Crystal & Space group & Case & Method & Remark & Result \\
\hline
HfTaW₂Si₂ & Fmm2 & - & vdW-DF2 & doubtful: it includes the strain energy of another functional's geometry & formation energy from the elements -0.1 eV/atom \\
Ti₆Pb₂O & P3̄m1 & Mn_Pb, sublattice concentration 1/6 & LDA & doubtful: it includes the strain energy of another functional's geometry & energy of substitution 1.3 eV \\
ScBi₃Sb₂Te₉ & P3m1 & Pb_Bi (site 3 of 3), sublattice concentration 1/9 & PET-OMAD-S+D3(BJ) (machine-learned potential) & - & energy of substitution -0.3 eV \\
TiIrRhAl & Imm2 & - & r2SCAN & - & bulk modulus B_0 233 GPa \\
TaVMn & Imma & - & LDA (VWN) & doubtful: the cells may be in different spin or electronic states, so their differences needn't come from the stated change & average DOS within approximately ±0.4 eV of the Fermi level 1.092 states/eV per atom \\
SrCaTi₂O₆ & Pmc2₁ & P_O (site 4 of 4), sublattice concentration 1/24 & r2SCAN & - & unit-cell parameter a 7.684 angstrom; lattice constant b 5.633 angstrom; length of lattice vector c 5.643 angstrom; avg. dopant–NN distance (2 neighbors) 2.363 angstrom; lattice volume change on a per-atom basis 5.144 % \\
W₆Mo & C2/m & - & r2SCAN & - & formation energy from the elements 0.0 eV/atom \\
Ag8Cu & P-1 & (001) surface, 12.2 Å film & optB88-vdW & - & work function 4.3 eV \\
Na₂LiLu₃Rh₃Sb₃ & Imm2 & - & r2SCAN & - & bulk modulus B_0 100 GPa \\
MnAu₅Zn₂ & Pbam & - & HSE06 & - & average DOS within approximately ±0.4 eV of the Fermi level 0.258 states/eV per atom; near-E_F spin polarization -9.27 %; maximum atom-resolved spin moment 4.457 μ_B \\
Ga₅Al₃N₆As₂ & P3m1 & S_As (next to 4 Ga), sublattice concentration 1/6 & LDA & - & average DOS within approximately ±0.4 eV of the Fermi level 0.086 states/eV per atom \\
Ho₂CF₂ (112̄0) surface & P3̄m1 & film thickness 7.2 Å & PBEsol & - & ionization energy 2.8 eV \\
YRh₂Sn (100) surface & I4/mmm & film thickness 6.7 Å & HSE06 & - & calculated band-gap energy 0.0 eV \\
La2Ir3ZnGe4 & C222 & neutral Ge vacancy (site 1 of 3), 30-atom cell, from the pure elements & PET-OMat-S (machine-learned potential) & - & E_f 1.8 eV \\
In6GaPAs6 & R3m & - & r2SCAN & - & unit-cell parameter a 4.256 angstrom; length of lattice vector c 73.11 angstrom \\
MnCoPt₂Ni₂ (001) surface & P2/m & film thickness 19.0 Å & HSE06 & - & total magnetic moment per atom 1.5 Bohr magnetons per atom \\